Computed values

[RPBE] B (interstitial) at the CoSi2/3C-SiC coincidence interface ((111)∥(111), both Si-terminated), Γ = 1/1.10 atoms/nm², 9:13 interface supercell, twisted by 13.9°, SiC lattice strained 1.5% and 1.5% (remark: the same calculation in r2SCAN missed its lab check; an idealized interface, with no sites tried inside the SiC): Rice-Wang embrittlement energy per solute atom, signed negative for embrittlers and positive for cohesion enhancers, solute ending up on the CoSi2 fracture surface = 0.95 eV
[RPBE] NiSi (MnP-type), (111) twin boundary, S on Si site, one segregated atom for every 1.14 nm² of boundary (remark: not checked against measurements; the cut leaves faces that lie above the crystal's plain ones): ΔW_sep per solute atom (Rice-Wang), as-cleaved solute site, negative for embrittlement = -1.46 eV
[r²SCAN] silver solute at the Σ11[1-10](113) symmetrical tilt grain boundary in face-centered cubic rhodium, one segregated atom for every 0.84 nm² of boundary (remark: only its sign was checked against measurements): ΔW_sep per solute atom (Rice-Wang), as-cleaved solute site, negative for embrittlement = -1.01 eV, change in work of separation per unit area (solute left in its as-cleaved position) = -0.19 J m⁻²
[RPBE] tantalum segregated at the Mo(001)∥TiN(001) coincidence interface, Γ = 1/0.79 atoms/nm², 8:9 interface supercell, twisted by 45°, TiN lattice strained -0.7% and -0.7% (remark: the same calculation in r2SCAN missed its lab check; an idealized interface, with no sites tried inside the TiN): effect of solute on work of separation, per solute atom, Rice-Wang (positive = cohesion-enhancing, negative = embrittling), Mo-side fracture surface carrying the solute = 0.28 eV
[RPBE] O solute at the Σ9(221)[1-10] STGB in fcc Ir, one segregated atom for every 0.89 nm² of boundary (remark: only its sign in r2SCAN was checked against measurements): solute-induced change in the work of separation per solute atom in the Rice-Wang model, lowest-energy site on either fracture surface (negative = embrittling) = -3.47 eV
[PBEsol] P segregant at the O-terminated Mo(110)/SiO2(0001) coincidence interface (SiO2 as α-quartz), Γ = 1/1.19 atoms/nm², 17:6 interface supercell, twisted by 4.7°, SiO2 lattice strained -0.9% and -4.3% (remark: the same calculation in r2SCAN missed its lab check; an idealized interface, with no sites tried inside the SiO2; the partner has distorted; the conductor would break within itself first; the fracture surfaces are metastable; the bare oxygen-rich face may have a lower form): effect of solute on work of separation, per solute atom, Rice-Wang (positive = cohesion-enhancing, negative = embrittling), Mo-side fracture surface carrying the solute = -1.87 eV
[RPBE+D4] Cl substituting for Cu at the coincidence interface of Al-terminated θ-CuAl2(001) with two sheets of graphene, interfacial area of 1.08 nm² per solute, 3:20 surface-cell matching, rotated 15°, strains of 3.5% and -0.4% applied to the graphene (remark: the same calculation in r2SCAN missed its lab check; an idealized interface, with no sites tried inside the graphene): Rice-Wang embrittlement energy per solute atom, signed negative for embrittlers and positive for cohesion enhancers, solute ending up on the CuAl2 fracture surface = -0.65 eV
[rev-vdW-DF2] P substituting for Si at the coincidence interface of Si-terminated CoSi2(111) with two sheets of graphene, interfacial area of 1.10 nm² per solute, 3:7 surface-cell matching, rotated 10.9°, strains of 0.1% and 0.1% applied to the graphene (remark: the same calculation in r2SCAN missed its lab check; an idealized interface, with no sites tried inside the graphene): Rice-Wang embrittlement energy per solute atom, signed negative for embrittlers and positive for cohesion enhancers, solute ending up on the CoSi2 fracture surface = 0.01 eV
[RPBE] Ti segregated at the Σ7 (321)[-111] symmetric tilt grain boundary in fcc Cu, one segregated atom for every 0.96 nm² of boundary (remark: only its sign in r2SCAN was checked against measurements): ΔW_sep per solute atom (Rice-Wang), as-cleaved solute site, negative for embrittlement = 0.78 eV
[RPBE] Ag at the coincidence interface of Cu(111) with Ti(0001), one solute atom per 0.66 nm², matched at 4:3 surface cells, rotated by 30°, Ti strained by -0.6% and -0.6% (remark: the same calculation in r2SCAN missed its lab check; an idealized interface, with no sites tried inside the Ti; the conductor would break within itself first): effect of solute on work of separation, per solute atom, Rice-Wang (positive = cohesion-enhancing, negative = embrittling), Cu-side fracture surface carrying the solute = -0.40 eV
[RPBE] θ-CuAl2 with Ru substituted on Al sites at the (101)[010] symmetric tilt grain boundary, one segregated atom for every 0.92 nm² of boundary (remark: not checked against measurements; a lower structure of the clean boundary exists): ΔW_sep per solute atom (Rice-Wang), as-cleaved solute site, negative for embrittlement = 0.53 eV
[PBEsol] Mg_Al at the Σ5 (210)[001] STGB in L1₂ Al3Sc, one segregated atom for every 1.12 nm² of boundary (remark: not checked against measurements): solute-induced change in the work of separation per solute atom in the Rice-Wang model, lowest-energy site on either fracture surface (negative = embrittling) = -0.43 eV
[RPBE] C on the Si sublattice at the Σ3 (112)[1-10] symmetric tilt GB of CaF2-type CoSi2, one segregated atom for every 1.04 nm² of boundary (remark: not checked against measurements; the fracture surfaces are metastable): ΔW_sep per solute atom (Rice-Wang), as-cleaved solute site, negative for embrittlement = -0.61 eV
[r²SCAN] C54 TiSi2 with Ag substituted on Ti sites at the (011) twin boundary, areal solute density 1/1.13 nm⁻², indices referred to a cell with a < b < c (remark: not checked against measurements; the fracture surfaces are metastable): solute-induced change in the work of separation per solute atom in the Rice-Wang model, lowest-energy site on either fracture surface (negative = embrittling) = -1.88 eV, segregation-induced change in ideal work of fracture per unit area, solute at its most stable site on either fracture surface = -0.27 J m⁻², energy to transfer the solute from a substitutional site in bulk TiSi2 to its most stable site on either fracture surface = -2.41 eV
[RPBE] Si at the bcc Mo Σ5 (310)[001] symmetric tilt GB, one segregated atom for every 0.78 nm² of boundary (remark: only its sign in r2SCAN was checked against measurements): solute-induced change in the work of separation per solute atom in the Rice-Wang model, lowest-energy site on either fracture surface (negative = embrittling) = -0.95 eV
[RPBE] S substituting for Al at the coincidence interface of Al3Sc(111) with Si-terminated 3C-SiC(111), Γ = 1/1.16 atoms/nm², 4:13 interface supercell, twisted by 13.9°, SiC lattice strained 4.1% and 4.1% (remark: the same calculation in r2SCAN missed its lab check; an idealized interface, with no sites tried inside the SiC; the conductor would break within itself first; includes a transfer of charge that parted faces wouldn't have): Rice-Wang embrittlement energy per solute atom, signed negative for embrittlers and positive for cohesion enhancers, solute ending up on the SiC fracture surface = -0.09 eV
[RPBE] Cu substituting for Mo at the (211) twin boundary in C11b MoSi2, one solute atom per 0.85 nm² (remark: not checked against measurements): solute-induced change in the work of separation per solute atom in the Rice-Wang model, lowest-energy site on either fracture surface (negative = embrittling) = -1.56 eV
[PBEsol] C11b-WSi2 (103)[010] STGB with interstitial C, one segregated atom for every 1.00 nm² of boundary (remark: not checked against measurements): solute-induced change in the work of separation per solute atom in the Rice-Wang model, lowest-energy site on either fracture surface (negative = embrittling) = -1.97 eV
[PBEsol] substitutional Si on the Sc site at the Al3Sc(111)/Ru(0001) coincidence interface, area per solute 0.87 nm², surface cell ratio 3:13, relative rotation 16.1°, residual Ru strain 2.7% / 2.7% (remark: the same calculation in r2SCAN missed its lab check; an idealized interface, with no sites tried inside the Ru; the conductor would break within itself first): effect of solute on work of separation, per solute atom, Rice-Wang (positive = cohesion-enhancing, negative = embrittling), Ru-side fracture surface carrying the solute = -0.04 eV
[r²SCAN] S substituting for Si at the coincidence interface of C54 TiSi2(001) with Ta-terminated WC-type TaN(0001), one solute atom in 1.38 nm², cells matched 7:19 at the surfaces, in-plane twist 4.2°, TaN strains -1.2% and -1.8%, abc setting ordered shortest to longest (remark: this method missed its lab check; an idealized interface, with no sites tried inside the TaN; the host has moments that may be an artifact; the conductor would break within itself first): Rice-Wang embrittlement energy per solute atom, signed negative for embrittlers and positive for cohesion enhancers, solute ending up on the TiSi2 fracture surface = -0.45 eV, change in interfacial work of separation ΔW_sep per area, solute on the TiSi2 side after fracture = -0.05 J m⁻²
[RPBE] S substituting for Si at the coincidence interface of tetragonal MoSi2(110) with Ti(0001), area per solute 0.71 nm², surface cell ratio 4:9, relative rotation 0.1°, residual Ti strain 2.8% / 2.5% (remark: the same calculation in r2SCAN missed its lab check; an idealized interface, with no sites tried inside the Ti; a lower structure may exist; a lower, rearranged form isn't counted; the conductor would break within itself first): effect of solute on work of separation, per solute atom, Rice-Wang (positive = cohesion-enhancing, negative = embrittling), Ti-side fracture surface carrying the solute = -2.48 eV
[PBEsol] IrAl (CsCl prototype), Σ3 (111)[1-10] symmetric tilt grain boundary, W on Ir site, one segregated atom for every 0.62 nm² of boundary (remark: not checked against measurements; the fracture surfaces are metastable): solute-induced change in the work of separation per solute atom in the Rice-Wang model, lowest-energy site on either fracture surface (negative = embrittling) = -1.19 eV
[r²SCAN] Pb segregated at the Σ7 (321)[-111] symmetric tilt grain boundary in fcc Al, one segregated atom for every 1.19 nm² of boundary (remark: only its sign was checked against measurements): solute-induced change in the work of separation per solute atom in the Rice-Wang model, lowest-energy site on either fracture surface (negative = embrittling) = -1.25 eV, segregation-induced change in ideal work of fracture per unit area, solute at its most stable site on either fracture surface = -0.17 J m⁻²
[PBEsol] B at the coincidence-site interface joining Rh(111) to TiN(001), Γ = 1/1.00 atoms/nm², 16:11 interface supercell, twisted by 4.3°, TiN lattice strained 2.4% and -0.8% (remark: the same calculation in r2SCAN missed its lab check; an idealized interface, with no sites tried inside the TiN): Rice-Wang embrittlement energy per solute atom, signed negative for embrittlers and positive for cohesion enhancers, solute ending up on the TiN fracture surface = 3.19 eV